## hydroxylated α-cristobalite SiO2(101) (single silanols, 4.9 OH/nm²), band of the rock of CH3 bonded to N (mixed with the antisymmetric N-C stretch of CH3 bonded to N; the 3rd highest in wavenumber of 3 such; 6 modes per cell) at the reacting site after the step O-H* + HfCp(NMe2)3 → O-Hf(NMe2)3* + CpH, 1.6 nm² cell
r2SCAN+rVV10 results
remark: such values missed their lab check in r2SCAN+rVV10; the product may have lower forms
intensity-weighted mean harmonic frequency: 1068 cm^-1
harmonic frequency ω of the deuterated analog (D for H): 825 cm^-1

## 3C-GaP, pair made of S substituting for P and interstitial H, charge 0, C3v symmetry, local vibrational mode: the 3rd highest of 3 found about its light atoms, 2-fold degenerate, in a phonon gap
PBEsol at r2SCAN's lattice results
remark: its lab check passed, but had no case like this
harmonic mode frequency ω (64-site supercell, Brillouin zone sampled at one point): 292 cm^-1

## hydroxylated bixbyite Y2O3(111), with 3.1 bridging OH per nm², band of the antisymmetric deformation of CH3 bonded to Si (6 modes per cell) at the reacting site after the step O-H* + SiMe3(NMe2) → O-SiMe3* + HNMe2, 1.9 nm² cell
DFT-PBEsol results
remark: such values missed their lab check in r2SCAN+rVV10; the product may have lower forms
intensity-weighted mean harmonic frequency: 1400 cm^-1

## bixbyite In2O3 (space group Ia-3, cubic), pair made of C substituting for O and Ga substituting for In, charge +2, C1 symmetry, local vibrational mode: the 3rd highest of 3 found about its light atoms, mainly a stretch of Ga-C
DFT (r2SCAN) results
remark: its lab check passed, but had no case like this
harmonic vibrational frequency: 802 cm^-1
harmonic frequency with ¹³C substituted for ¹²C at the defect C atom: 793 cm^-1

## bare Mo(110), band of the symmetric Mo-N stretch of NH bonded to C and two Mo (mixed with the skeletal bend at C bonded to two C, Mo and N; one mode per cell) at the reacting site after the step aniline → NHPh* + H* (aniline dissociates at a bond to H), 1.1 nm² cell
DFT-PBEsol results
remark: such values missed their lab check in r2SCAN+rVV10; the product may have lower forms
harmonic frequency: 404 cm^-1

## hydroxylated monoclinic HfO2(-111), with 2.3 terminal OH and 2.3 bridging OH per nm², band of the Hf-O stretch of O bonded to Hf and Mo (mixed with the antisymmetric Hf-O stretch of O bonded to three Hf and Mo; Mo-O stretch of O bonded to three Hf and Mo; one mode per cell) at the reacting site after the step O-H* + MoO2Cl2 → O-MoO2Cl* + HCl, 1.3 nm² cell
rev-vdW-DF2 results
remark: such values missed their lab check in r2SCAN+rVV10; the product may have lower forms
harmonic frequency: 490 cm^-1

## zinc-blende GaAs (space group F-43m, cubic), pair made of C substituting for As and a vacancy on the As sublattice, charge +2, Cs symmetry, local vibrational mode: the 2nd highest of 3
PBEsol at r2SCAN's lattice results
harmonic mode frequency ω (64-site supercell, Brillouin zone sampled at one point): 573 cm^-1

## β-Si3N4(0001) with 6.0 NH2 and 6.0 NH per nm², band of the Si-N stretch of NH2 bonded to Hf and Si (the higher in wavenumber of 2 such; one mode per cell) at the reacting site before the step N-HfCl2(NH2)* + NH3 → N-HfCl(NH2)2* + HCl (earlier: HfCl4 binds at N-H and loses Cl as HCl, then NH3 replaces the grafted group's Cl with NH2, releasing HCl), 1.5 nm² cell
DFT-PBEsol results
remark: such values missed their lab check in r2SCAN+rVV10
harmonic frequency: 826 cm^-1

## bare Ir(111), band of the umbrella of CH3 bonded to Ir (one mode per cell) at the reacting site after the step SiMe3* → SiMe2* + Me* (earlier: SiMe3(NMe2) dissociates at its bond to NMe2), 1.0 nm² cell
rev-vdW-DF2 results
remark: such values missed their lab check in r2SCAN+rVV10; the product may have lower forms
harmonic frequency: 1152 cm^-1

## 4H-SiC (space group P6_3mc, hexagonal), pair made of B substituting for Si and interstitial O, 4H polytype, charge 0, C1 but nearly Cs symmetry, local vibrational mode: the highest of 3, shared by the defect's O and B
HSE06 at r2SCAN's lattice results
harmonic vibrational frequency: 1260 cm^-1

## clean W(110) surface, band of the rock of CH3 bonded to N (the highest in wavenumber of 3 such; one mode per cell) at the reacting site after the step SiMe3(NMe2) → SiMe3* + NMe2*, 1.1 nm² cell
r2SCAN+rVV10 results
remark: such values missed their lab check in r2SCAN+rVV10; the product may have lower forms
harmonic frequency: 1188 cm^-1
harmonic frequency ω of the deuterated analog (D for H): 1057 cm^-1

## amorphous InGaZnO4 with a surface OH density of 6.9 nm⁻², gain peak (mostly the symmetric C-H stretch of CH2 bonded to C and Zn) in the infrared difference spectrum (after less before, reacting groups only, field normal to the surface, 20 cm-1 line width) of the step O-H* + ZnEt2 → O-ZnEt* + C2H6, 1.2 nm² cell
r2SCAN+rVV10 results
remark: such values missed their lab check in r2SCAN+rVV10; one small patch, and a learned potential made the glass; noisy force constants; the product may have lower forms
harmonic frequency: 3020 cm^-1

## zinc-blende InP (space group F-43m, cubic), pair made of B substituting for In and interstitial H, charge -1, C3v symmetry, local vibrational mode: the highest of 7 found about its light atoms, mainly a stretch of B-H
DFT (r2SCAN) results
remark: the defect has a further local mode, which wasn't calculated
harmonic vibrational frequency: 2404 cm^-1
harmonic mode frequency ω (64-site supercell, Brillouin zone sampled at one point): 2402 cm^-1
harmonic vibrational frequency of the deuterated defect (H → D): 1767 cm^-1
harmonic local-mode frequency with boron-10 substituted for the defect's boron-11 atom: 2413 cm^-1

## zincblende ZnS(110) surface with one H2S adsorbed per surface Zn atom and 1/3 of the molecules dissociated to SH + H, band of the bend of SH bonded to Zn (one mode per cell) at the reacting site before the step S-H* + HfCl4 → S-HfCl3* + HCl, 1.2 nm² cell
r2SCAN+rVV10 results
harmonic frequency: 562 cm^-1
harmonic frequency ω of the deuterated analog (D for H): 411 cm^-1

## clean Ru(0001) surface, band of the skeletal bend at C bonded to O, two Ru and W (mixed with the skeletal bend at C bonded to O and W; skeletal bend at W bonded to five C and four Ru; the highest in wavenumber of 3 such; one mode per cell) at the reacting site after the step W(CO)6 → W(CO)5* + CO*, 1.0 nm² cell
rev-vdW-DF2 results
remark: such values missed their lab check in r2SCAN+rVV10; the product may have lower forms
harmonic frequency: 507 cm^-1

## α-Al2O3 (space group R-3c, rhombohedral), pair made of C substituting for Al and La substituting for Al, charge 0, C1 symmetry, local vibrational mode: the 2nd highest of 3
RPBE at r2SCAN's lattice results
remark: its lab check passed, but had no case like this
harmonic vibrational frequency: 1134 cm^-1